DFT results

compound	symmetry	theory	result
orthorhombic CsAgO2	#63	r2SCAN+rVV10	maximum phonon frequency ω_max at the Gamma point (no NAC) 594 cm⁻¹; ν (strongest Raman line) 540 cm⁻¹; Raman scattering efficiency of the strongest peak above 50 cm⁻¹ 1206.7 10⁻⁹ per cm and steradian; Raman efficiency summed over all non-longitudinal modes above 50 cm⁻¹ 2056.4 10⁻⁹ per cm and steradian; fraction of the total integrated Raman intensity in the strongest peak 59 %
fluorite PaO2	-	GGA-PBEsol	Allen–Dynes logarithmic average frequency 32.9 meV; London penetration depth λL in the clean limit 71 nm; intrinsic coherence length ξ0 1147 nm; λep⟨(ħω)²⟩ 560 meV²